DFT results

When wurtzite AlN co-doped with Mg (8.33% of cation sites) and Si (8.33% of cation sites) ((0001) film, -1% biaxial strain, one Al₄₀Mg₄Si₄N₄₈ SQS) is calculated with DFT (PBEsol) (remark: not checked against measurements), the ε⊥(0) relative to c at fixed strain is 8.30 and the static relative permittivity εr along c at constant strain is 9.79.
We ran DFT (r2SCAN) on P6_3mc ZnO ((0001) film, biaxial in-plane strain of +3%) (remark: not checked against measurements) and found that its ε⊥(0) relative to c at fixed strain is 9.49 and its static relative permittivity εr along c at constant strain is 10.49.
We ran r²SCAN+rVV10 on wurtzite AlN co-doped with Zn (16.7% of cation sites) and Ti (16.7% of cation sites) ((0001) film, +1% biaxial strain, one Al₃₂Zn₈Ti₈N₄₈ SQS) (remark: not checked against measurements) and found that its ε⊥(0) relative to c at fixed strain is 10.09 and its static relative permittivity εr along c at constant strain is 12.82.
We ran DFT-LDA on Gd-substituted wurtzite Al₀.₆₇Sc₀.₃₃N (2.08% cation-site substitution) (no applied stress, one SQS realization with cell contents Al₃₁Sc₁₆GdN₄₈) and found that its ε⊥(0) relative to c at fixed strain is 10.00 and its static relative permittivity εr along c at constant strain is 13.99.
When Nd-substituted wurtzite AlN (33.3% cation-site substitution) (no applied stress, one SQS realization with cell contents Al₃₂Nd₁₆N₄₈) is calculated with DFT (r2SCAN), the ε⊥(0) relative to c at fixed strain is 12.63 and the static relative permittivity εr along c at constant strain is 15.35.
When In-doped wurtzite Zn₀.₆₇Mg₀.₃₃O with In on 8.33% of cation sites and charge-compensating vacancies on 4.17% of cation sites (no applied stress, one SQS realization with cell contents Zn₂₆Mg₁₆In₄O₄₈) is calculated with DFT (PBEsol) (remark: not checked against measurements), the ε⊥(0) relative to c at fixed strain is 8.13 and the static relative permittivity εr along c at constant strain is 12.04.
We ran DFT (r2SCAN) on Sc-substituted wurtzite AlN (8.33% cation-site substitution) ((0001) film, -2% biaxial strain, one Al₄₄Sc₄N₄₈ SQS) (remark: not checked against measurements) and found that its ε⊥(0) relative to c at fixed strain is 7.94 and its static relative permittivity εr along c at constant strain is 9.49.
When wurtzite GaN with Zn on 4.17% of the cation sites and Ta on 2.08% of the cation sites (stress-free, one quasi-random Ga45Zn2TaN48 cell) is calculated with hybrid DFT (HSE06) (remark: not checked against measurements), the ε⊥(0) relative to c at fixed strain is 9.56 and the static relative permittivity εr along c at constant strain is 10.76.